DFT results

- amorphous SiO$_{2}$ with 4.1 OH/nm², reaction [C2H3O2]* + RuCpEt(CO)2 → [C2H3O2]Ru(C5H5)Et(CO)* + CO (RuCpEt(CO)2 = dicarbonyl(cyclopentadienyl)(ethyl)ruthenium) at a full inhibitor layer of acetic acid (bound by AcOH + OH* → C2H3O2* + H2O; 3.4 per nm²), less one molecule per cell,, 1.45 nm² cell: r2SCAN+rVV10 (remark: not checked against measurements; one patch of a glass that a learned potential made; the slab has a lower form) reaction energy from the separated reactants to the adsorbed products 1.17 eV, overall energy change of reaction from isolated reactants to isolated products 1.37 eV
- clean (110) facet of W, bis(diethylamino)silane adsorbed on a full inhibitor layer of butanethiol (bound by BuSH → C4H9S* + ½ H2; 6.1 per nm²), 1.48 nm² cell: r2SCAN+rVV10 (remark: not checked against measurements) energy change on adsorption of the intact molecule (negative if bound) -0.47 eV
- clean (111) facet of Ir, reaction MoO2Cl2 → MoO2Cl* + Cl* at a full inhibitor layer of butanethiol (bound by BuSH → C4H9S* + ½ H2; 5.7 per nm²), less one molecule per cell,, 1.59 nm² cell: rev-vdW-DF2//r2SCAN+rVV10 (remark: not checked against measurements) reaction energy from the separated reactants to the adsorbed products -1.50 eV
- clean (0001) facet of Co, MoCl5 adsorbed on a full inhibitor layer of trimethoxy(propyl)silane (bound by Si(nPr)(OMe)3 → SiC6H15O3* + ½ H2; 1.4 per nm²), 1.47 nm² cell, gas at 10 Pa: transition-state theory on rev-vdW-DF2//r2SCAN+rVV10 (remark: not checked against measurements; with estimated vibrations) log₁₀ of the equilibrium fractional surface coverage of the undissociated molecule at 400 °C, reactions excluded 0.0
- bare TiN(100), reaction TiBr4 → TiBr3* + Br* at a full inhibitor layer of aniline (bound by aniline → C6H6N* + ½ H2; 4.5 per nm²), less one molecule per cell,, 1.78 nm² cell, gas at 10 Pa: transition-state theory on r2SCAN+rVV10 (remark: not checked against measurements; from a constrained structure, not a true saddle; the top may be a constrained point on the way into the layer; with estimated vibrations) base-10 logarithm of the Arrhenius A factor for reaction from the adsorbed precursor state in s⁻¹ at 400 °C 12.4, log10 of the first-order rate constant for reaction of the adsorbed species, in s⁻¹, at 400 °C 9.0
- clean p(2×2)-reconstructed Ge(100) surface with asymmetric dimers, Si3H8 adsorbed, 1.28 nm² cell: r2SCAN+rVV10 closest approach of the molecule's H to any surface Ge atom 1.95 Å, largest relative Si–H bond length change (elongation) in the adsorbed molecule 5 %
- amorphous HfO2 with 6.7 OH per nm², reaction [C6H6N]* + Hf(OiPr)4 → OiPr* + [C6H6N]Hf(OiPr)3 (Hf(OiPr)4 = tetraisopropoxohafnium) at a full inhibitor layer of aniline (bound by aniline + OH* → C6H6N* + H2O; 4.2 per nm²), less one molecule per cell,, 1.19 nm² cell, gas at 10 Pa: transition-state theory on rev-vdW-DF2//r2SCAN+rVV10 (remark: not checked against measurements; crowded by its periodic images; from a constrained structure, not a true saddle; in the adsorbed product the ligand only bridges to the surface; one patch of a glass that a learned potential made; the separated products may be too high; with estimated vibrations) log10 of the net rate per site in s⁻¹ at 150 °C, ignoring competing reactions -5.5, log10 of the net rate per site in s⁻¹ at 250 °C, ignoring competing reactions -5.8, log10 of the net rate per site in s⁻¹ at 350 °C, ignoring competing reactions -6.0
- bare Ru(0001) versus amorphous SiO2 with 4.1 OH per nm², initial uptake of bis(N,N'-diisopropylacetamidinato)cobalt with no inhibitor, precursor at 10 Pa: transition-state theory on r2SCAN+rVV10 (no better than guessing on published processes) (remark: this method missed its lab check on sticking probabilities; first steps on ideal surfaces, not a film's selectivity; one patch of a glass that a learned potential made; the slab has a lower form; this approach missed its lab check on selectivity; uptake on Ru(0001) may be too high; uptake on SiO2 is rough) log10 of the Ru(0001)/SiO$_{2}$ uptake rate ratio at 150 °C 2.3, log10 of the Ru(0001)/SiO$_{2}$ uptake rate ratio at 250 °C 3.1, log10 of the Ru(0001)/SiO$_{2}$ uptake rate ratio at 350 °C 4.4
- clean (0001) facet of Ru, reaction [C6H17N2Si]* + TiCl4 → Cl* + [C6H17N2Si]TiCl3* at a full inhibitor layer of bis(dimethylamino)dimethylsilane (bound by SiMe2(NMe2)2 → SiC6H17N2* + ½ H2; 1.9 per nm²), 1.57 nm² cell, gas at 10 Pa: transition-state theory on optB88-vdW//r2SCAN+rVV10 (remark: not checked against measurements; from a constrained structure, not a true saddle; the adsorbed precursor is ionized, so this holds only at about one per cell; with estimated vibrations) log10 of the first-order rate constant for reaction of the adsorbed species, in s⁻¹, at 250 °C 7.6
- clean (110) facet of Mo, reaction AlCl3 → AlCl* + Cl* + Cl* at a full inhibitor layer of (dimethylamino)trimethylsilane (bound by SiMe3(NMe2) → SiC5H14N* + ½ H2; 2.0 per nm²), 1.54 nm² cell: r2SCAN+rVV10 (remark: not checked against measurements; the inhibitors move aside, over an unknown barrier) reaction energy from the separated reactants to the adsorbed products -2.84 eV
- amorphous Al$_{2}$O$_{3}$ with 7.2 OH/nm², reaction O-H* + Si3H8 → O-SiH2(SiH3)* + SiH4, 1.11 nm² cell, gas at 10 Pa: transition-state theory on HSE06-D3(BJ)//r2SCAN+rVV10 (remark: not checked against measurements; one patch of a glass that a learned potential made; other bonds change too; the slab has a lower form; with estimated vibrations) log10 k$_{des}$ (k$_{des}$ in s⁻¹) for the gaseous product at 250 °C 13.0
- hydroxylated monoclinic ZrO2(-111), with 4.5 bridging OH per nm², carrying the product of O-H* + Mo(NMe2)4 → O-Mo(NMe2)3* + HNMe2, reaction Mo(NMe2)3* + H2 → MoH(NMe2)2* + HNMe2 (with further changes of bonds), 1.33 nm² cell: r2SCAN+rVV10 (remark: not checked against measurements; other bonds change too; the precursor's own reaction is doubtful) overall energy change of reaction from isolated reactants to isolated products 0.82 eV
- H-terminated Si(110) (one H per top-layer Si atom), reaction MoCl5 → MoCl4* + Cl* (opening one of the surface's Si-Si bonds), 1.25 nm² cell: rev-vdW-DF2//r2SCAN+rVV10 (remark: r2SCAN+rVV10 missed its lab check on barriers; a higher saddle may lie on the way; a spin crossing wasn't calculated; other bonds change too) barrier height measured from the adsorbed state 1.32 eV, E$_{TS}$ relative to the separated reactants 0.84 eV, highest barrier measured from an on-path minimum 1.42 eV
- a-Si$_{3}$N$_{4}$ with an areal density of 4.3 per nm² for NH$_{2}$ and 4.3 per nm² for NH, tricarbonyl(trimethylenemethane)ruthenium adsorbed on a full inhibitor layer of phenol (bound by phenol → C6H5O* + H*; 1.7 per nm²), 1.16 nm² cell: optB88-vdW//r2SCAN+rVV10 (remark: not checked against measurements; one patch of a glass that a learned potential made; the slab has a lower form) energy change on adsorption of the intact molecule (negative if bound) -0.95 eV
- clean (100) facet of Cu, reaction Ru(EtCp)2 → C14H17Ru* + H* (by C-H scission; Ru(EtCp)2 = bis(ethylcyclopentadienyl)ruthenium) at a full inhibitor layer of aniline (bound by aniline → C6H6N* + ½ H2; 3.9 per nm²), 1.01 nm² cell: optB88-vdW//r2SCAN+rVV10 (remark: not checked against measurements; crowded by its periodic images) barrier height measured from the adsorbed state 2.97 eV
- Si$_{0.5}$Ge$_{0.5}$(100)-(2×1) slab with one H adsorbed on each atom of the surface dimers, reaction MoOCl4 → MoOCl3* + Cl* (opening one of the surface's Si-Ge bonds), 1.22 nm² cell: HSE06-D3(BJ)//r2SCAN+rVV10 (remark: not checked against measurements; one random arrangement of the alloy; other bonds change too) reaction energy from the separated reactants to the adsorbed products -1.25 eV